Task: estimate the PBEsol result for orthorhombic CaPbNb2O6 (space group Amm2) (-1.5% uniaxial strain along [100]) (remark: doubtful).
Answer: longest Ca bond length in the first coordination shell 3.082 Å

Q: What does PBE give for vaterite CaCO3 (Ama2 model) (+1% biaxial strain in the (001) plane)?
A: The longest Ca bond length in the first coordination shell is 2.456 Å and the εzz (z normal to the (001) plane) is -1.115 %.

Task: estimate the PBE result for CaCuOS (space group Pmmm) (at 10 GPa).
Answer: longest Ca bond length in the first coordination shell 2.733 Å and relative volume variation -11.30 %

Q: What does PBE give for orthorhombic CaSrTi2O6 (space group Pmm2) (+1.5% uniaxial strain along [100])?
A: The longest Ca bond length in the first coordination shell is 2.445 Å and the average Poisson strain is -0.644 %.

Task: estimate the PBEsol result for CaMgAsI (space group Pmm2) (+3% biaxial strain in the (001) plane).
Answer: longest Ca bond length in the first coordination shell 3.129 Å and εzz (z normal to the (001) plane) -4.475 %

Q: What does PBEsol give for orthorhombic CaS3 (space group Pmm2) (at 0.5 GPa) (remark: doubtful: the k-mesh, or the interpolation on it, may be too coarse)?
A: The longest Ca bond length in the first coordination shell is 2.872 Å.

Q: What does r2SCAN give for orthorhombic CaZn2Cu3 (space group Cmmm) (+3% uniaxial strain along [100])?
A: The longest Ca bond length in the first coordination shell is 3.365 Å and the average Poisson strain is -0.777 %.